GGA-PBE predicts that C12CdLi in P6/mmm, no. 191 has a DOS within ~0.4 eV of E_F of 0.134 states/eV per atom, an elastic stiffness coefficient c11 of 576.5 GPa, an elastic stiffness coefficient c12 of 93.63 GPa, an elastic stiffness coefficient c13 of -0.17 GPa, an elastic stiffness coefficient c33 of 2.09 GPa and an elastic stiffness coefficient c44 of 0.08 GPa.
GGA-PBE gives B2 PdZr a DOS within ~0.2 eV of E_F of 1.218 states/eV per atom and an average band velocity magnitude at E_F of 4.690 10⁵ m/s.
GGA-PBEsol predicts that orthorhombic P2W has a DOS within ~0.2 eV of E_F of 0.181 states/eV per atom.
GGA-PBE gives TaWC2 in R-3m (+0.8% uniaxial strain along [1-100]) a DOS within ~0.2 eV of E_F of 0.370 states/eV per atom, an average band velocity magnitude at E_F of 7.471 10⁵ m/s, a strain energy of 1.070 meV atom⁻¹ and a uniaxial stress (tension positive) of 3.732 GPa.